ZrPd3Au2 [Cmmm, orthorhombic] / DFT-r2SCAN / EFG tensor eigenvalue V_zz for Au -10.6 ×10²¹ V/m² / EFG asymmetry parameter η at the Au site 0.01
Hf4Rh5Pt [C2/m, monoclinic] / DFT-r2SCAN / EFG tensor eigenvalue V_zz for Pt -21.6 ×10²¹ V/m² / EFG asymmetry parameter η at the Pt site 0.75